Simulation summary

Formula; Space group; Case; Theory; Result
Sc4IrCo2; R-3m; (10-11) surface, 11.2 Å film; PBEsol; E_surf 1.71 J/m²
AgScSrSSe2 (110); Cmcm, orthorhombic; 11.5 Å slab; MS1; VBM depth below vacuum 4.92 eV
Zn3IrHf4; Pmmm, orthorhombic; Zn_Hf[0] center (next to 8 Zn), 32-atom host supercell, chemical potentials taken from the elemental phases; PBEsol; energy of formation 0.51 eV
SmB2C2; P4/mbm; -; vdW-DF2; "mean density of states in a window of roughly ±0.2 eV centred on EF 1.071 states/eV per atom; spin polarisation in the vicinity of the Fermi level 92.19 %; largest on-site spin moment 5.313 Bohr magnetons"